* β-silicon nitride, defect pair of a C dopant on a Si site and a C dopant on a Si site, ground-state structure at each charge state q: DFT-HSE06 (remark: the pair may not be bound; not checked against measurements) lowest principal value of the elastic dipole (positive if it expands the crystal) (charge 0) -23.9 eV, middle principal value of the elastic dipole (positive if it expands the crystal) (charge 0) -16.3 eV, highest principal value of the elastic dipole (positive if it expands the crystal) (charge 0) -7.7 eV
* α-alumina [R$\bar{3}$c, #167], Ta dopant on an Al site, spin-polarized, total moment 2 μB at charge state 0 and 3 μB at charge state -1: DFT-r2SCAN mass-weighted displacement ΔQ between the charge states (0/-1) 1.02 amu^½ Å, largest displacement of an atom between the charge states (0/-1) 0.07 Å
* splitting of SiH$_3$CH$_3$* into CH$_3$* and SiH$_3$* on the silicon-terminated (111) face of NiSi$_2$ already carrying 15.6 adsorbed nickel atoms per square nanometer, 1.15 nm² surface supercell: harmonic transition-state theory on RPBE//rev-vdW-DF2 log10 of the forward rate constant in s⁻¹ (200 °C) 3.1, log10 of the forward rate constant in s⁻¹ (300 °C) 4.8, log10 of the forward rate constant in s⁻¹ (400 °C) 5.9, log10 of the backward rate constant in s⁻¹ (300 °C, per site at unit coverages) 8.1, log10 of the reaction probability per collision from the gas (300 °C) -3.8
* amorphous multicomponent oxide with In, Ga and Zn cations in a mole ratio of 2:1:3, Zn atom (bonded to 5 O; 2.74 Å from the defect) at interstitial H (charge -1; as a hydroxyl; nearest metals Zn at 2.2 Å, In at 2.4 Å, In at 2.6 Å, Zn at 2.7 Å and Zn at 2.8 Å): HSE06 on r2SCAN geometries (remark: such values missed their lab check; a learned potential made the glass; it may ionize in a larger cell; metals trap two of the electrons, and in HSE06 such forms are almost never as stable as charge +1) quadrupole coupling C_Q of ⁶⁷Zn 12.7 MHz
* coherently strained Al$_{0.25}$Ga$_{0.75}$N on GaN(0001), N atom (bonded to 4 Ga at 1.93 to 1.97 Å; 3.2 Å from the defect's centre; 6.2 Å into the GaN from the interface at the N face (000-1) of GaN) at an N vacancy (charge +1; 6.2 Å into the GaN from the interface at the N face (000-1) of GaN) in a stack: PBEsol ΔSCF on HSE06 geometries (remark: atoms' shifts narrowly missed their lab check; one small model of the interface; the alloy is an ordered stand-in) core-level N 1s binding-energy shift (relative to the same atom without the defect) 0.36 eV, initial-state part of the N 1s shift (relative to the same atom without the defect) 0.45 eV, final-state (screening) part of the N 1s shift (relative to the same atom without the defect) -0.09 eV
* zinc-blende ZnS, O interstitial defect: DD-RSH-CAM (remark: a lower state may be missing; this method missed its lab check) transition level above valence band (+1/0) 0.84 eV, transition level below conduction band (+1/0) 3.25 eV, transition level above valence band (0/-2) 2.74 eV, transition level below conduction band (0/-2) 1.36 eV
* interstitial O near the interface of amorphous HfO2 on amorphous InGaZnO4, 0.7 Å into the amorphous InGaZnO4 from interface 1, bonded to 1 In + 1 O at charge +1, bonded to 1 Ga + 1 In + 1 Zn at charge -2, Fermi level at the VBM of amorphous InGaZnO4, against O2 molecules: DFT-r2SCAN (remark: one site in one model; not checked against measurements) formation energy (charge +1) 0.07 eV, formation energy (charge 0) 0.63 eV
* diffusion of the Si vacancy along the coincidence interface of tetragonal MoSi2(110) with N-terminated wurtzite AlN(000-1), matched at 4:9 surface cells, rotated by 0.1°, AlN strained by -2.8% and -3.1%: RPBE (remark: the same calculation in r2SCAN missed its lab check; an idealized interface) migration barrier in the easiest direction minus the bulk's, plus the segregation energy -0.33 eV
* a-InZnO (In:Zn = 5:1), In atom (bonded to 6 O at 2.11 to 2.30 Å), quenched structure 4, no defects: DFT-r2SCAN (remark: such values missed their lab check, which had only other elements; a learned potential made the glass) quadrupole coupling C_Q of ¹¹⁵In 204 MHz, field-gradient asymmetry η 0.58
* CoSi (cobalt monosilicide) [P2$_1$3, #198], P bound to the Co vacancy, 6 Co and 4 Si neighbouring P, after migration of one Si from its own sublattice to that of Co: DFT-r2SCAN vibrational energy ħω of P in the fixed host (lowest of three modes) 41 meV, vibrational energy ħω of P in the fixed host (middle of three modes) 41 meV, vibrational energy ħω of P in the fixed host (highest of three modes) 48 meV
* a-GaZnO (Ga:Zn = 1:2), O atom (bonded to 4 Zn; 2.82 Å from the defect) at an O vacancy holding one H (charge +1; as H on metal; the missing O was bonded to 1 Ga and 3 Zn; nearest metals Ga at 1.8 Å, Zn at 2.0 Å, Zn at 2.3 Å, Zn at 3.1 Å and Ga at 3.4 Å): DFT-r2SCAN (remark: such values missed their lab check; a learned potential made the glass; includes a lasting rearrangement of the glass) quadrupole coupling C_Q of ¹⁷O 1.31 MHz, field-gradient asymmetry η 0.79
* wurtzite Al$_{0.67}$Sc$_{0.33}$N(0001) capacitor with short-circuited Pt(111) electrodes, 8 cation planes thick, ordered alloy with zigzag chains of the rarer cation, fcc Pt strained to fit the film, abrupt single-domain model, polarized from bottom to top, with one N vacancy in the outermost layer at the top interface, one per 55 Å², neutral cell, planes counted from the interface that the polarization points away from: r2SCAN+rVV10 (remark: not checked against measurements) defect-induced band shift relative to the Fermi level in cation plane 1 -0.11 eV, defect-induced band shift relative to the Fermi level in cation plane 2 -0.23 eV, defect-induced band shift relative to the Fermi level in cation plane 3 -0.37 eV, defect-induced band shift relative to the Fermi level in cation plane 4 -0.50 eV, defect-induced band shift relative to the Fermi level in cation plane 5 -0.59 eV, defect-induced band shift relative to the Fermi level in cation plane 6 -0.67 eV
* CH$_3$CH$_2$OH* → CH$_3$CH$_2$O* + H* on Mo(110) already carrying 4.5 × 10¹⁴ N(CH$_3$)$_2$/cm², 1.12 nm² surface supercell: RPBE//rev-vdW-DF2 (remark: the layer rearranges into a higher form than its reference, and a lower one may exist) reverse activation barrier from the separately adsorbed products 1.47 eV
* AlP (aluminum phosphide) [F$\bar{4}$3m, #216], fully relaxed (111)[1$\bar{1}$0] shear deformation: DFT-r2SCAN (remark: this method missed its lab check) ideal shear strength (first peak of the true stress) 8.93 GPa, ratio of the ideal strength to the shear modulus 0.213
* the reaction SiBr2CH3* → CH3* + SiBr2* on Si-terminated hexagonal MoSi2(10-11): rev-vdW-DF2 (remark: this method missed its lab check; only an estimate, as no saddle converged) activation barrier from the adsorbed reactant 0.60 eV
* rhombohedral YOF [R-3m], Pd on Y's site: r2SCAN with HSE06 band edges (remark: a further charge may be stable) highest stable charge 1 e, lowest stable charge -3 e